Computed values

| crystal | space group | case | theory | remark | calculated energy gap [eV] |
|---|---|---|---|---|---|
| monoclinic KH3NBr | P2_1 | - | PBEsol+D3(BJ) | - | 4.2 |
| NaTaO2 | R3m | - | DD-r2SCANH | - | 2.6 |
| rhombohedral MnCuS2 | R-3m | - | r2SCAN meta-GGA | doubtful: it relaxed to a cell whose proportions differ from the given one's by over 8% | 0.0 |
| GaAlSTeSe | P1 | P1 order with 36% unlike pairs | M06 | - | 3.5 |
| tetragonal WPd8 | I4/mmm | in the unit cell of WRu8 | HSE06 hybrid DFT | - | 0.0 |
| CaIn2GeO6 | R3 | R3 order with 80% unlike pairs | r2SCAN meta-GGA | - | 2.3 |
| tetragonal Cu3GaTe4 | I-42m | - | HSE06 hybrid DFT | - | 0.0 |
| tetragonal YbFeIn5 | P4/mmm | - | r2SCAN meta-GGA | not the ground state; 4f levels left out | 0.0 |
| monoclinic C2H8MgN2O4Te2 | P2_1/c | under an applied pressure of 8 GPa | r2SCAN50 | - | 5.7 |
| trigonal InGaPSb | P3m1 | - | GW (G0W0@HSE06) | - | 0.7 |
| Sr2CoN2O8 | C2/m | - | HSE06 hybrid DFT | doubtful: the step to a band edge, which was taken from another method's bands, may not hold here | 3.3 |
| orthorhombic FeNi3Ag | Cmcm | - | PBEsol+DMFT | - | 0.0 |
| orthorhombic Hg3Be2Se4Te | Imm2 | in the unit cell of Cd3Be2Se4Te | HISS+SOC | - | 0.9 |
| orthorhombic TaAg2 | Immm | - | r2SCAN meta-GGA | - | 0.0 |
| tetragonal Li2CuCl3 | I4/mmm | - | HSEsol | - | 3.0 |
| orthorhombic CrFCl2 | Immm | +2% biaxial (001) strain at constant perpendicular cell length | rev-vdW-DF2 | - | 0.7 |
| tetragonal Mg2AuInS4 | I-42m | - | TASK | - | 2.4 |
| LuGaO3 | Pm-3m | - | WC | - | 3.0 |
| cubic Be5Fe | F-43m | - | HSE12s | - | 0.0 |
| orthorhombic ZrFe2B4 | Immm | in the unit cell of TaFe2B4 | BEEF-vdW | - | 0.0 |
| monoclinic La4SnSbTe2 | P2/m | in the unit cell of La4SnAsTe2 | HSE06 hybrid DFT | - | 0.0 |
| tetragonal CsMg4SbAs2 | P4/mmm | - | DSH | - | 1.8 |
| MgAl2O4 spinel | Fd-3m | +1.5% [111] uniaxial strain | DSH | - | 8.9 |
| Co2Pt | C2/m | spins parallel | DFT-LDA | - | 0.0 |